DFT results

- K2LiCoF6 [Immm]: r2SCAN+U calculated least direct gap 2.43 eV
- NiAu2AlO6 [C2/c]: hybrid DFT (HSE06) calculated least direct gap 2.32 eV, calculated band gap with spin-orbit coupling 2.26 eV